DFT results

Formula & Space group & Case & Theory & Remark & Result & experimental value \\
\hline
TiTaNb2Ge2 & P4mm & - & HSE06 hybrid DFT & - & density of states within about 0.4 eV of the Fermi level 0.338 states/eV per atom & - \\
thortveitite (Sc2Si2O7) & C2/m & biaxial ε_∥ = +1.5%, (100) plane & r2SCAN meta-GGA & - & calculated smallest direct gap 4.958 eV & - \\
Ti2Au2Cu2InAl & P-4m2 & - & GGA-PBEsol & - & energy of formation -0.31 eV per atom & - \\
wurtzite InN & - & +1.8% [1-100]/[11-20] shear strain & PET-OMAD-S+D3(BJ) (machine-learned potential) & - & energy relative to the unstrained cell 0.730 meV/atom; shear stress 0.852 GPa & - \\
Zr-Au-In compound ZrAuIn & P6_3mc & - & PET-OMAD-S (machine-learned potential) & - & elastic Debye temperature 240.9 K & - \\
zinc-blende AlSb & - & -3% [111] uniaxial strain & revPBE0 & - & calculated smallest direct gap 2.776 eV & unstrained AlSb (zincblende, F-43m): smallest direct gap 2.3 eV (0 K, at zone centre) \\
Sn4Se5S3 & Cm & - & rev-vdW-DF2 & - & energy of formation -0.41 eV per atom & - \\
In4Se3S & R3m & biaxial ε_∥ = +2%, (0001) plane & r²SCAN+D3(BJ) & - & energy relative to the unstrained cell 6.070 meV/atom; mean in-plane stress, positive in tension 1.640 GPa & - \\
Fe-Ni-Ga compound Fe5NiGa2 & I4/mmm & - & HSEsol & doubtful: the cell isn't fully relaxed & net moment 1.84 μB per atom & - \\
Hg2Zn3STe4 & R3m & lattice parameters set to Cd2Zn3STe4 values & HSE06 hybrid DFT & - & calculated smallest direct gap 0.469 eV & - \\
lithium cadmium aluminum sulfide LiCd2AlS4 & I-42m & - & GGA-PBEsol & - & volume 22.1 Å³ per atom & - \\
Mn5S4Se & Cm & lattice parameters set to Cd5S4Se values & SevenNet-0 (machine-learned potential) & - & lowest optical phonon at the zone centre (negative if imaginary) 70.15 cm⁻¹ & - \\